[r2SCAN meta-GGA] orthorhombic BaAgF4 [No. 63]: incompressibility = 38 GPa
[r2SCAN meta-GGA] cubic Cs2Ba2(CO3)3 [No. 199]: n-type DOS effective mass = 2.9 mₑ, effective density of states in the conduction band at 300 K = 1.3e+20 per cm³, energy separation to the next conduction band = 0.00 eV, effective hole mass = 9.6 mₑ, effective hole mass for density of states calculations = 14 mₑ, N_V (300 K) = 1.3e+21 per cm³
[r2SCAN meta-GGA] orthorhombic SrRh2B2 [No. 70]: incompressibility = 152 GPa
[r2SCAN+U] monoclinic Mn3O4F2 [No. 8]: mean net atomic charge of Mn from Bader analysis = 1.96 e, mean net atomic charge of O from Bader analysis = -1.10 e, mean net atomic charge of F from Bader analysis = -0.75 e
[r2SCAN+rVV10 shifted to the HSE06 gap] triclinic C10H12N4O5S [No. 1]: n_∞ = 1.76, clamped-ion dielectric permittivity ε(∞) = 3.10, n(589 nm) = 1.80, birefringence in the long-wavelength limit = 0.318, birefringence value (Δn) at λ = 589 nm = 0.360, Abbe number V_d = 23
[r2SCAN meta-GGA] orthorhombic Ni5ZnAl2 [No. 65]: computed bandgap = 0.00 eV
[r2SCAN meta-GGA] tetragonal Y5Ru4Pd [No. 123], 99Ru Mössbauer parameters: mean isomer shift δ with respect to metallic ruthenium = -0.19 mm/s
[HSE06 hybrid DFT] C2H7N [P21/c]: computed minimum direct band gap = 6.77 eV, computed electronic band gap E_g with SOC included = 6.75 eV
[HSE06 hybrid DFT] rhombohedral AgPd4O8 [No. 166]: computed E_g (one spin channel) = 1.98 eV
[r2SCAN shifted to the HSE06 gap] hexagonal Sr(OH)Cl (strontium hydroxychloride) [No. 186]: direct absorption onset at α = 1 μm⁻¹ = 6.60 eV, computed blueshift of the absorption onset from the bandgap = 0.02 eV, direct absorption onset at α = 10 μm⁻¹ = 7.53 eV, coefficient of direct absorption for 589 nm light = 0.00 per μm, theoretical maximum power conversion efficiency of a 0.5 μm thick solar cell from direct absorption = 0.0 %
[r2SCAN meta-GGA] rhombohedral SrNi2In [No. 166]: V_zz(Sr) = -8.37 ×10²¹ V/m², EFG asymmetry (Sr) = 0.00, magnitude of the Sr quadrupole coupling constant = 61.7 MHz, highest pure quadrupole resonance frequency of strontium = 10.3 MHz, V_zz(Ni) = 3.08 ×10²¹ V/m², EFG asymmetry (Ni) = 0.00
[r2SCAN+rVV10] monoclinic C12H14CoLiN10O2 [No. 15]: single-crystal elastic constant C46 = -4.2 GPa
[HSE06 hybrid DFT] rhombohedral CaCrTi(PO4)3 [No. 161]: computed minimum direct band gap = 3.94 eV
[r2SCAN meta-GGA] triclinic Mg5Rh4Ga2 [No. 2]: E_form = -0.55 eV atom⁻¹
[r2SCAN meta-GGA] orthorhombic Sr3Pd2Al3 [No. 62]: g(E_F) = 0.67 per eV per atom
[r2SCAN shifted to the HSE06 gap] monoclinic Rb2CeUN4 [No. 10]: n_∞ = 2.43, clamped-ion dielectric permittivity ε(∞) = 5.90, n(589 nm) = 2.59, birefringence in the long-wavelength limit = 0.474, birefringence value (Δn) at λ = 589 nm = 0.576, direct absorption onset at α = 1 μm⁻¹ = 3.13 eV